At the rev-vdW-DF2 level, GeIBr2 in C2/m shows a hole effective mass (harmonic mean over directions) of 2.416 m_e. According to r²SCAN+rVV10, Pt2TiSe6 in C2/m has a hole effective mass (harmonic mean over directions) of 0.554 m_e.